Formula & Space group & Case & Theory & Remark & Result \\
\hline
cubic gallium monoarsenide & - & Si-for-Ga substitution neighboring a missing Ga atom, charge -1, spin 1/2, about C1 symmetry, nucleus: Si with 4 As at 2.35 to 2.41 Å, part of the defect, 4.67 Å from the atom with the most spin & HSE06 & the isotropic part lacks core polarization & ²⁹Si HFC A$_{xx}$ (principal value of smallest magnitude) 2.54 MHz; ²⁹Si principal hyperfine coupling constant (intermediate in magnitude) 2.83 MHz; largest-magnitude principal value of the ²⁹Si hyperfine tensor 3.15 MHz \\
gaseous AlH2(OSiMe3) & - & name: dihydrido(trimethylsiloxo)aluminium & binary-encounter-Bethe (BEB) theory on Hartree-Fock orbitals with an ωB97M-V threshold & this method missed its lab check & maximum total ionisation cross section by electron impact 16.5 Å² \\
dissociation of adsorbed SiH$_2$OC(CH$_3$)(CHC(CH$_3$)(O)) into acac* and SiH$_2$* on Pt(111) & - & acac: acetylacetonate & r2SCAN+rVV10//rev-vdW-DF2 & not checked against measurements & energy change of the surface reaction, each species adsorbed on its own 0.45 eV \\
pristine Mo(110) slab & - & band of the C-H stretch of CH3 bonded to N (the lower in wavenumber of 2 such; 2 modes per cell) at the reacting site before the step NMe2* + H* → HNMe2 (earlier: HNMe2 dissociates at a bond to H), supercell cross-section 1.1 nm² & rev-vdW-DF2 & not checked against measurements & I$_{IR}$ per cell (E ⊥ surface) 10 km/mol \\
V_Se in free-standing monolayer GeSe (puckered) & - & - & HSE06 & a charge is only barely stable; such values missed their lab check & charge-state transition level (+/0) referenced to the VBM 0.15 eV; charge-state transition level (+/0) under the CBM 1.76 eV; (+1/0) charge transition level relative to the vacuum level -4.97 eV \\
Cu & Fm-3m & cleavage through a sheet of Mn on Cu sites in the (111) plane, 9.04 Mn per nm² or 1 per 2 primitive cells of the plane, neutral cell, cut between atomic planes 2.06 Å apart & r2SCAN+rVV10 on r2SCAN geometries & not checked against measurements & rigid ΔW$_{sep}$ per Mn atom (doped minus pure crystal) -0.02 eV; σ$_{max}$ of the rigid traction–separation curve (estimated at the r²SCAN peak position) 23.9 GPa; relative change in maximum cleavage stress with respect to the pristine crystal, estimated at the separation where the r²SCAN traction peaks -0.8 % \\
amorphous In-Zn-O with In:Zn = 2:1 & - & 13 non-hydroxyl O atoms (those within 4 Å of the defect) at interstitial H (charge +1; as a hydroxyl; nearest metals Zn at 2.4 Å, In at 2.6 Å, In at 2.7 Å, In at 2.7 Å and Zn at 3.0 Å) & r2SCAN & not checked against measurements; a learned potential made the glass; includes a lasting rearrangement of the glass; without the cell's charged background, about 0.2 eV higher per unit of positive charge & average initial-state O 1s BE shift vs. the same atoms in the defect-free cell -0.03 eV \\
Ni-doped Mo(110)/bilayer graphene coincidence interface & - & a single solute atom per 1.12 nm², 16:22 in-plane cell ratio, misoriented by 6.2°, graphene strained -0.1%/-2.6% & RPBE+D4 & not checked against measurements; an idealized interface, with no sites tried inside the graphene; its dispersion energy is unsure; its electronic state is unsure & lowest segregation energy, referenced to a substitutional site in bulk Mo (negative values favour segregation) -0.92 eV \\